Calculated properties

## copper (No. 225), Mn-Si complex formed by replacing two Cu atoms with one Mn and one Si, 108-site supercell, pair separation 2.60 Å, lattice-site separation 2.53 Å, 4 common host neighbors
r²SCAN results
local magnetic moment on Mn: 3.84 Bohr magnetons
local magnetic moment on Si: 0.02 Bohr magnetons

## amorphous In-Ga-Zn-O (In:Ga:Zn = 2:1:2), Zn atom (bonded to 4 O and 1 H; to 4 O without the defect; 2.12 Å from the defect) at an O vacancy with one H 2.1 Å away (charge -1; as H on metal; the missing O was bonded to 3 In and 1 Zn; the metals nearest to the vacant site are Zn at 1.7 Å, In at 1.7 Å, In at 2.1 Å, In at 2.6 Å and Zn at 3.6 Å)
r²SCAN results
remark: not checked against measurements; a learned potential made the glass; it may ionize in a larger cell; metals trap two of the electrons, and in HSE06 such forms are almost never as stable as charge +1; without the cell's charged background, about 0.2 eV higher per unit of positive charge; with the core hole its sign may differ
Zn 1s BE shift (initial state only) vs. mean Zn BE of the defect-free film: -0.03 eV
initial-state Zn 1s core-level binding energy shift relative to the same atom in the defect-free structure: -0.07 eV

## the gas-phase dissociation Mg(NH2)(NHtBu) → Mg(NH2) + NHtBu
r2SCAN-D4//ωB97X-D3(BJ) results
remark: not checked against measurements
ΔE_diss(0 K): 3.07 eV

## (0001)-oriented wurtzite Al0.67Sc0.33N between shorted (111)-oriented platinum electrodes, 8 cation planes, ordered alloy, rarer cation in zigzag chains, fcc Pt strained to fit, abrupt single-domain slab, top electrode terminated by an Nb plane in place of its first Pt plane, P pointing toward the top interface
TASK on r2SCAN+rVV10 geometries results
remark: not checked against measurements; an electrode reconstructed
electric field across the film thickness (negative when opposing the polarisation): -1.5 MV/cm

## dissociation of adsorbed Pt(CH2CHCH2)2 into adsorbed Pt(CH2CHCH2)(CH2CHCH) and adsorbed H on the Si-terminated (011) surface of PtSi (b < a < c setting) precovered with 5.7 I per nm², in-plane cell area 1.58 nm²
harmonic transition-state theory on rev-vdW-DF2 results
remark: this method missed its lab check on clean surfaces' barriers; the surface itself rearranges; the layer rearranges into a higher form than its reference, and a lower one may exist; an adsorbed state may be short-lived; only an estimate, as no saddle converged; may be too fast, as any rise to the separated fragments isn't counted
log10 k_fwd (s⁻¹) at 200 °C: 3.6
log10 k_fwd (s⁻¹) at 300 °C: 5.3
log10 k_fwd (s⁻¹) at 400 °C: 6.5

## an extra F atom in amorphous Ru72B28, in one cell, at the highest saddle of the easiest endless path, with nearby atoms Ru 2.05, B 2.18, Ru 2.23, Ru 2.26, Ru 2.27, Ru 2.48 Å away, without zero-point energy
PBEsol on rescaled r2SCAN geometries results
remark: not checked against measurements; for H in metallic glasses such barriers are mostly above the measured ones; a learned potential made the glass
permeation activation energy E_P per atom with respect to F2 gas: 1.44 eV

## HfZrO4 (Pc), Ag on Hf's site, polar orthorhombic phase, Hf and Zr in alternate (001) planes, charge 0, spin 1/2, about C1 symmetry, nucleus: O with 2 Zr at 2.09 to 2.10 Å, 1 O at 2.20 Å, 1 Ag at 2.53 Å and 1 Hf at 2.69 Å, with the most spin
HSE06 results
principal component of A(¹⁷O) with the smallest absolute value: 48.3 MHz
intermediate-magnitude principal value of the ¹⁷O hyperfine tensor: 49.5 MHz
largest-magnitude principal value of the ¹⁷O hyperfine tensor: -228 MHz
core contribution to the ¹⁷O Fermi contact term: 80.0 MHz

## single platinum adatom on nickel (111) subjected to 1.5% in-plane biaxial compression
transition-state theory on r2SCAN+rVV10 with RPBE's prefactor results
remark: not checked against measurements
rate constant k_hop(25 °C) per path, easiest direction: 2.9e+10 s⁻¹
rate constant k_hop(100 °C) per path, easiest direction: 6.3e+10 s⁻¹

## Hf–N bond breaking by OH⁻(aq) in the HfF3-NH2 cluster model of an oxidized Hf nitride surface, microsolvated by 3 additional H2O, c(etchant) = 1 mol/L, bond hydrolysis
ωB97M-V/SMD//B3LYP-D4 results
remark: this method missed its lab check; the change with temperature is unreliable; the metal has fewer neighbors than in many solids, so may react far more easily than its film; the metal may hold too few waters; ωB97M-V's barriers on metals are below measured ones
activation free energy at 80 °C (largest rise from the reactants or any earlier minimum): 50.8 kJ/mol
lg(k/s⁻¹) per bond from Eyring theory at 80 °C and c(etchant) = 1 mol/L: 5.4

## the aqueous cleavage of the Si-Si bond of SiH2(OH)-SiH3 (a cluster model of silicon) by HF2⁻ with NH4⁺, 3 further explicit waters, etchant at 1 mol/L, its parts already together, associative path
LC-ωPBE-D3(BJ)/SMD//B3LYP-D4 results
remark: this method missed its lab check; in ωB97M-V/SMD it lies below a neighboring minimum, so is no barrier from that side
relative Gibbs energy of TS4 (hydrogen transfer, 25 °C, separated reactants taken as zero): 62.6 kJ/mol

## amorphous Ga2O3, O atom (bonded to 3 Ga; 2.36 Å from the defect) at an O vacancy (charge +2; the missing O was bonded to 3 Ga; nearest metals Ga at 1.9 Å, Ga at 2.1 Å, Ga at 2.4 Å, Ga at 3.5 Å and Ga at 3.5 Å)
r²SCAN results
remark: such values missed their lab check; a learned potential made the glass
¹⁷O quadrupole coupling C_Q (eQV_zz/h): -4.04 MHz
quadrupole asymmetry parameter η: 0.72

## aqueous cleavage of the Si-Si bond of Si(OH)-Si across the dimer of a nine-atom cage cut from Si(100) and capped with H (a cluster model of silicon) by F⁻, 3 extra explicit H2O, [etchant] = 1 M, associative pathway
r2SCAN-D4/SMD//B3LYP-D4 results
remark: this method missed its lab check
activation free energy at 25 °C (largest rise from the reactants or any earlier minimum): 37.2 kJ/mol
lg(k/s⁻¹) per bond from Eyring theory at 25 °C and c(etchant) = 1 mol/L: 6.3

## theta-aluminum(III) oxide, hydrogen–nitrogen complex (H_{i}–N_{O}), +1 charge state, spin-1/2, at the O site with 3 Al neighbors at an average distance of 1.79 Å, near-C1 symmetry
HSE06 results
remark: this charge is never the stable one
total spin-up minus spin-down population of the Al atoms: 0.01 electrons
total spin-up minus spin-down population of the H atoms: 0.00 electrons
total spin-up minus spin-down population of the N atoms: 0.85 electrons
total spin-up minus spin-down population of the O atoms: 0.14 electrons

## gaseous MnCp(CO)2(OH2), name: aquadicarbonyl(cyclopentadienyl)manganese
binary-encounter-Bethe (BEB) theory on Hartree-Fock orbitals with an ωB97M-V threshold results
remark: not checked against measurements
total cross section for ionization by electron impact at 50 eV: 19.5 Å²
total cross section for ionization by electron impact at 70 eV: 21.5 Å²
total cross section for ionization by electron impact at 100 eV: 21.7 Å²
total cross section for ionization by electron impact at 200 eV: 18.4 Å²
total cross section for ionization by electron impact at 500 eV: 11.4 Å²
total cross section for ionization by electron impact at 1000 eV: 7.06 Å²

## Al adatom on the S side of free-standing monolayer Janus 2H-WSSe
HSE06 results
remark: a shallow level, mostly set by the cell's size; depends on the cell's size; such values missed their lab check
(+/0) level relative to the valence band maximum: 1.73 eV
(+/0) level's depth below the conduction band minimum: 0.50 eV
defect level ε(+1/0) with respect to the vacuum level: -4.08 eV

## a-ZnSnO3, reaction Zn-O + HF → Zn-F + H-O of one molecule with one Zn-O bond, reaction at one typical 1.99 Å bond, where the attacked Zn has 4 O ligands and the departing O binds 4 Zn at 90°, 109° and 113° to that bond
r2SCAN+rVV10 results
remark: this method missed its lab check on reaction energies; a learned potential made the glass; other bonds change too; the search is unsure in glasses with a metal; the molecule falls apart with no barrier
ΔG_rxn (25 °C, each gas at 1 bar): 0.46 eV
ΔG_rxn (400 °C, each gas at 1 bar): 1.05 eV
ΔG_rxn (900 °C, each gas at 1 bar): 1.80 eV